bare, siloxane-bridged (0001) surface of α-quartz SiO2, reaction SiH2(NEt2)2 → SiH2(NEt2)* + NEt2* (dissociative adsorption), computational cell spanning 1.44 nm^2
functional: r2SCAN+rVV10
remark: not checked against measurements; another bond may react more easily; may be largely strain
E(product) − E(separated reactants): 3.10 eV